According to r2SCAN+rVV10, Y5Ge2Sb2 [Cmce, orthorhombic] has an absorption of a small sphere in water (400 to 700 nm) of 15 μm²/μm³ and an absorption of a small sphere in water (700 to 1350 nm) of 5.8 μm²/μm³.
At the r²SCAN level, Hf4TaN4 [I4/m] shows an elastic constant (C16) of 4.6 GPa.
At the r2SCAN+rVV10 shifted to the HSE06 gap level, C22H26CdN4O6 [C2, monoclinic] shows a refractive index at 589 nm (at 4° from a) of 1.65, a refractive index at 589 nm (along b) of 1.73 and a refractive index at 589 nm (nearly perpendicular to the ab plane) of 1.76.
According to r²SCAN, intermetallic Ca2NiZn [Amm2, orthorhombic] has a resistivity times mean free path along worst axis of 23.8 ×10⁻¹⁶ Ω m².